Computed values

Cu1 Lu1 Sn1 in P63mc, structure optimized with r2SCAN; LAK; mean Fermi velocity: 6.54 ×10⁵ m/s
clean (110) surface of RuAl, C atom (bonded to 2 H and C, and to 2 Ru of the surface) of intact adsorbed C2H4, adsorbate coverage of 1.00 per nm²; RPBE ΔSCF on r2SCAN+rVV10 geometries (remark: its lab check passed, but had no case like this); core-level C 1s binding energy (from the Fermi level, calibrated to one measured line): 284.49 eV
reaction H2* → 2 H* on Ir(111) precovered with 2.5 (MeCp) per nm², simulation cell of 1.61 nm² in the surface plane; rev-vdW-DF2 (remark: this method missed its lab check on clean surfaces' barriers; the saddle is mainly another motion than the bond's breaking; the clean surface's cell may differ in width; the clean surface's value is doubtful); energy of the transition state less that on the clean surface, both relative to the gas: 0.27 eV
amorphous indium zinc oxide (2:1 In:Zn) with one O replaced by F, O site, first shell in the undefected cell: 2 Zn at 1.89, 1.98 Å + 2 In at 2.15, 2.18 Å; r²SCAN (remark: a learned potential made the glass; not checked against measurements; one site in one model); reaction energy of filling the O vacancy (negative if favourable) (from ½F2, charge +2 when empty and +1 when filled, Fermi level at the conduction band minimum): -3.13 eV
TiSi2 in Fddd, In migration by the vacancy mechanism, on Si's site, paired with a vacancy of Si, axes a < b < c, rich limits set by the pure elements or spontaneous vacancies, ignoring other compounds; RPBE on r2SCAN geometries (remark: the same calculation in r2SCAN missed its lab check; diffusion in real samples may be far faster); activation energy of diffusion with equilibrium vacancies (Ti-rich): 2.03 eV; activation energy of diffusion with equilibrium vacancies (Si-rich): 2.81 eV
gaseous Ru(C2H4)(CO)2, name: dicarbonyl(ethylene)ruthenium; ωB97M-V without VV10//ωB97X-D3(BJ); dipole moment: 2.70 D
MoS2 (2H polytype, P63/mmc) containing 3.7×10²⁰ Ta atoms per cm³ on 2% of its Mo lattice sites, bulk layered material, ordered neutral dopants, lattice constants fixed at pristine r2SCAN+rVV10 values, SOC neglected; r2SCAN on r2SCAN+rVV10 geometries (remark: not checked against measurements); dopant scattering potential for holes (rms matrix element times cell volume, between states 0.46 Å⁻¹ apart and 0.31 eV from the band edge): 110 eV Å³
conversion of hexafluoroacetylacetonate and NH3 to hexafluoroacetylacetone (enol) and NH2 on rhodium (111) (all species adsorbed), Hhfac: hexafluoroacetylacetone (enol), hfac: hexafluoroacetylacetonate; harmonic transition-state theory on rev-vdW-DF2 (remark: this method missed its lab check on barriers); log10 of the backward rate constant in s⁻¹ (300 °C, per site at unit coverages): 8.4
unmodified HfO2(001) in the monoclinic phase, ordered monolayer of the carboxylic acid C12H24O2 (R-COOH → RCOO* + H*, R = undecyl, H* on a surface anion), molecules packed at 2.53 per nm², 2 to a cell; r2SCAN+rVV10 on rev-vdW-DF2 geometries (remark: this kind of calculation missed its lab check; such changes were mostly too negative; includes a rearrangement of the surface); change in work function on coating (the step in the vacuum level, with no band bending): -1.75 eV
first intermediate in the aqueous cleavage of the Si-O bond of Si(OH)3-OPO(OH)2 (a cluster model of phosphosilicate glass) by HF with H3O⁺, 3 further explicit waters, etchant at 1 mol/L, its parts already together, associative path; at this point: adduct; B3LYP-D4/C-PCM; Si-O distance (bond to the leaving group): 1.753 Å; Si-F distance (new bond): 1.688 Å; angle between the new bond and the bond to the leaving group: 174 degrees
neutral loss of CO on electron ionization of gaseous FeCl2(CO)4 (products: FeCl2(CO)3⁺ + CO + 2 e⁻); r2SCAN-D4//ωB97X-D3(BJ) (remark: not checked against measurements; a ground state's spin is unsure); thermochemical threshold energy at 0 K: 10.07 eV
amorphous In-Ga-Zn oxide (In:Ga:Zn = 2:1:1), O atom (neighbours Zn at 1.98 Å (which has 5 O), In at 2.02 Å (5 O), In at 2.15 Å (6 O); 3.02 Å from the defect) at an O vacancy (charge 0; the missing O was bonded to 2 In and 1 Ga; nearest metals Ga at 1.6 Å, In at 1.9 Å, In at 2.6 Å, Zn at 2.7 Å and Zn at 2.9 Å); LAK on r2SCAN geometries (remark: such values missed their lab check; a learned potential made the glass; the sign means little, as η is near 1); quadrupole coupling C_Q of ¹⁷O: -5.51 MHz; field-gradient asymmetry η: 0.91
Pbcn ZrO2 (111) slab in vacuum (4 cation layers), Miller indices referred to a 5.0 × 5.6 × 5.2 Å cell, clean surface; r2SCAN+rVV10 (remark: this method missed its lab check; the Pbcn crystal isn't quite a minimum; it may have no barrier to the lower form; only metastable); change from the bulk in the spacing between cation layers 1 and 2 (counted from the surface, mean of both faces): 0.4 %; change from the bulk in the spacing between cation layers 2 and 3 (counted from the surface, mean of both faces): 0.8 %
surface reaction H2(ad) → 2 H(ad) on Ru(0001) with coadsorbed C2H5 (3.9 nm⁻²), simulation cell of 1.02 nm² in the surface plane; r2SCAN+rVV10//rev-vdW-DF2 (remark: the same calculation in rev-vdW-DF2 missed its lab check on clean surfaces' barriers; an adsorbed state may be short-lived); activation barrier from the adsorbed reactant: 0.21 eV
amorphous TaN, melt-quenched; PBEsol (remark: a learned potential made the glass); density: 13.1 g/cm³; volume change from the P-6m2 crystal with as many atoms (uncertain by 0.5 points or more): 16.6 %
amorphous InGaZnO4 (cooled at 3 K/ps), Ga atom (neighbours O at 1.91, 1.92, 2.01 and 2.03 Å; H at 1.61 Å; nearest metal Ga at 2.93 Å; 1.61 Å from the defect) at an O vacancy holding two H (charge +2; as one H on metal and a hydroxyl; the missing O was bonded to 3 Ga; nearest metals Ga at 1.6 Å, Ga at 2.1 Å, Ga at 2.7 Å, Ga at 2.9 Å and In at 3.4 Å); r2SCAN ΔSCF (remark: not checked against measurements; a learned potential made the glass; includes a lasting rearrangement of the glass; without the cell's charged background, about 0.2 eV higher per unit of positive charge); core-level Ga 2p binding-energy shift (relative to its element's mean in the defect-free film): 0.10 eV